Simulation summary

the reaction TiCpCl3* → TiCpCl2* + Cl* on Si-terminated C54-TiSi2(111) precovered with 3.3 (Cp) per nm², 1.82 nm² cell; optB88-vdW//rev-vdW-DF2 (remark: the same calculation in rev-vdW-DF2 missed its lab check on clean surfaces' barriers; only an estimate, as no saddle converged); activation barrier from the adsorbed reactant: 1.12 eV; energy of the transition state relative to the gas-phase reactant: 0.27 eV
cyclo[CCCHCHCCHCHCH]* → CHCHCCCHCHCCH* on Rh(100); r2SCAN+rVV10//rev-vdW-DF2 (remark: the same calculation in rev-vdW-DF2 missed its lab check); activation barrier from the adsorbed reactant: 0.93 eV
splitting of CH$_2$NH* into CH$_2$* and NH* on the NiAl(100) surface with aluminum as the outermost layer; rev-vdW-DF2 (remark: this method missed its lab check); activation barrier from the adsorbed reactant: 1.43 eV; energy of the transition state relative to the gas-phase reactant: -1.41 eV
Hf(NH$_3$)I*-to-Hf(NH$_2$)(HI)* step over the Hf/N-terminated HfN(100) facet; r2SCAN+rVV10//rev-vdW-DF2 (remark: the same calculation in rev-vdW-DF2 missed its lab check; probably too high; only an estimate, as no saddle converged; a reactant or product has no intact minimum); activation barrier from the adsorbed reactant: 1.03 eV
reaction Ir(C2H4)2(acac)* → Ir(CH3C(O)CC(CH3)O)(C2H4)2* + H* on Ir(111) precovered with 5.6 CO per nm², 1.61 nm² cell, acac: acetylacetonate; r2SCAN+rVV10//rev-vdW-DF2 (remark: the same calculation in rev-vdW-DF2 missed its lab check on clean surfaces' barriers; the barrier may be too high, as the path starts above the reactants' lowest state); activation barrier from the adsorbed reactant: 0.84 eV; energy of the transition state relative to the gas-phase reactant: -1.41 eV
H–I bond scission in adsorbed HI to give adatoms on chlorine-precovered Ru(0001) (6.9 Cl atoms/nm²), slab cell with a surface area of 1.02 nm²; optB88-vdW//rev-vdW-DF2 (remark: the same calculation in rev-vdW-DF2 missed its lab check on clean surfaces' barriers); activation barrier from the adsorbed reactant: 0.22 eV; reverse activation barrier from the separately adsorbed products: 1.36 eV
the reaction N(CH3)2* → CH3NCH2* + H* on Si-terminated Mo3Si(110) precovered with 11.8 Si per nm², 1.35 nm² cell; rev-vdW-DF2 (remark: this method missed its lab check on clean surfaces' barriers; the surface itself rearranges; the barrier may be too low, as DFT didn't follow the whole path); activation barrier from the adsorbed reactant: 1.50 eV; reverse activation barrier from the separately adsorbed products: 1.45 eV
CH$_2$CHCH$_2$(ads) → CH$_2$CHCH(ads) + H(ads) on Ni-terminated δ-Ni$_2$Si(100) (axes b < a < c), Si-precovered at 11.5 nm⁻², slab cell with a surface area of 1.05 nm²; rev-vdW-DF2 (remark: this method missed its lab check on clean surfaces' barriers; the surface itself rearranges; the barrier may be too high, as the path starts above the reactants' lowest state); activation barrier from the adsorbed reactant: 1.45 eV
decomposition of TaF* to Ta* and F* on the (110) surface of Al$_3$Ta, Al-terminated and precovered with 8.6 F per nm², slab cell with a surface area of 1.4 nm²; rev-vdW-DF2 (remark: this method missed its lab check on clean surfaces' barriers; the surface itself rearranges; the layer rearranges into a higher form than its reference, and a lower one may exist; the barrier may be too high, as the path starts above the reactants' lowest state; the saddle has no imaginary mode on a rigid slab); activation barrier from the adsorbed reactant: 2.25 eV
elementary step CH$_3$OH* → CH$_3$* + OH* over Mo(110) in the presence of 7.1 preadsorbed CO species per nm², slab cell with a surface area of 1.12 nm²; RPBE//rev-vdW-DF2 (remark: a lower path, on which other bonds change too, may exist); activation barrier from the adsorbed reactant: 1.42 eV; reverse activation barrier from the separately adsorbed products: 2.65 eV; energy of the transition state less that on the clean surface, both relative to the gas: 0.10 eV
Cl atom transfer from adsorbed MoCl$_4$ to the Si-terminated Mo$_5$Si$_3$(110) surface, leaving MoCl$_3$*; rev-vdW-DF2 (remark: this method missed its lab check; a bond is so stretched that an adsorbate may be little more than its pieces; the path may not begin at the reactant's pose; it probably has a faster way to split); activation barrier from the adsorbed reactant: 0.02 eV
surface reaction NH$_2$_ad → NH_ad + H_ad on Si-terminated WSi$_2$(112) (tetragonal phase) in the presence of 7.2 coadsorbed N per nm², slab cell with a surface area of 1.24 nm²; r2SCAN+rVV10//rev-vdW-DF2 (remark: the same calculation in rev-vdW-DF2 missed its lab check on clean surfaces' barriers; the surface itself rearranges); activation barrier from the adsorbed reactant: 1.64 eV; reverse activation barrier from the separately adsorbed products: 1.70 eV; energy of the transition state less that on the clean surface, both relative to the gas: -0.20 eV